1. Ca3PtZn8 [R-3m, no. 166]: DFT-r2SCAN formation energy per atom -0.43 eV atom⁻¹
2. Sc5Rh4Al [P4/mmm, no. 123]: DFT-r2SCAN bulk modulus K 129 GPa
3. SnV4Se8 [C2/m, no. 12]: DFT-r2SCAN N_5s(E_F) of Sn in states/(eV·Sn atom) 0.28, N_5p(E_F) of Sn in states/(eV·Sn atom) 0.037, N_3d(E_F) of V in states/(eV·V atom) 0.29, N_4p(E_F) of Se in states/(eV·Se atom) 0.12
4. BaAg2OsBr8 [P-1, no. 2]: r²SCAN+rVV10 absolute local spin moment on Os including SOC 1.00 μ_B
5. Cs3Co2F9 [C2/c, no. 15]: r²SCAN+U main component V_zz of the EFG tensor at Co 20.5 ×10²¹ V/m², quadrupole asymmetry parameter for cobalt 0.20, absolute value of eQV_zz/h at the cobalt nucleus 208 MHz, highest zero-field quadrupole resonance frequency of the Co nuclei 44.4 MHz
6. HfPd6Cu [P4/mmm]: DFT-r2SCAN theoretical SOC-corrected band gap 0.00 eV
7. Ba2SrMgIn2 [Pmc21, no. 26]: DFT-r2SCAN N_5d(E_F) of Ba in states/(eV·Ba atom) 1.05, N_4d(E_F) of Sr in states/(eV·Sr atom) 0.80, N_5s(E_F) of In in states/(eV·In atom) 0.042, N_5p(E_F) of In in states/(eV·In atom) 1.43
8. Ba2NdCu2NbO8 [P4/mmm, no. 123]: DFT-HSE06 (remark: 4f moments left out) magnitude of the largest Cu magnetic moment within atomic spheres 0.68 μ_B [lab value: Ba2NdCu2NbO8 (phase not stated): ordered moment 0.5 μB (powder, for Cu, approximate, neutron diffraction)]